According to r2SCAN+rVV10, K2SeBr6 (Fm-3m) has an elastic shear modulus of 10 GPa and a modulus of elasticity of 24 GPa.
According to DFT-r2SCAN, Ca₂GaGeN (P2₁/m, No. 11) has an elastic shear modulus of 43 GPa and a modulus of elasticity of 104 GPa.
According to DFT-r2SCAN, CuAl₃As₂Se₂ (P-4m2, No. 115) has an elastic shear modulus of 37 GPa and a modulus of elasticity of 95 GPa.
According to DFT-r2SCAN, TmNi₂Al₃ (P6/mmm, No. 191) has an elastic shear modulus of 81 GPa and a modulus of elasticity of 200 GPa.
According to r2SCAN+rVV10, BiScTe3 (R3m) has an elastic shear modulus of 20 GPa and a modulus of elasticity of 50 GPa.
Measurements on AlPO4 (α-quartz type, P3121) find a shear modulus of 33.02 GPa (298 K, Hill average from single-crystal constants, ultrasonic pulse). At the DFT-r2SCAN level, AlVO4-type AlPO₄ shows an elastic shear modulus of 83 GPa and a modulus of elasticity of 210 GPa.
According to DFT-r2SCAN, MgC₂ (P4₂/mnm, No. 136) has an elastic shear modulus of 29 GPa and a modulus of elasticity of 78 GPa.
According to r2SCAN+U, KFeO2 (Immm) has an elastic shear modulus of 15 GPa and a modulus of elasticity of 40 GPa.
According to DFT-r2SCAN, ErNi₃Si (I4mm, No. 107) has an elastic shear modulus of 64 GPa and a modulus of elasticity of 168 GPa.
At the DFT-r2SCAN level, double perovskite Ba₂NiMoO₆ shows an elastic shear modulus of 76 GPa and a modulus of elasticity of 194 GPa.
According to DFT-r2SCAN, Ru₇IrO₁₆ (Immm, No. 71) has an elastic shear modulus of 108 GPa and a modulus of elasticity of 286 GPa.
According to DFT-r2SCAN, Zr₂Ru₅Si₃ (R-3m, No. 166) has an elastic shear modulus of 112 GPa and a modulus of elasticity of 291 GPa.
According to DFT-r2SCAN, SrFe₂Si₂ (I4/mmm, No. 139) has an elastic shear modulus of 58 GPa and a modulus of elasticity of 138 GPa.
At the DFT-r2SCAN level, Mg₂Rh₅GeB₂ (P4/mbm, No. 127) shows an elastic shear modulus of 99 GPa and a modulus of elasticity of 257 GPa.
At the DFT-r2SCAN level, Mn₃Ni (I4/mmm, No. 139) shows an elastic shear modulus of 70 GPa and a modulus of elasticity of 174 GPa.
At the DFT-r2SCAN level, Zr2Mn4P3 (Amm2) shows an elastic shear modulus of 83 GPa and a modulus of elasticity of 206 GPa.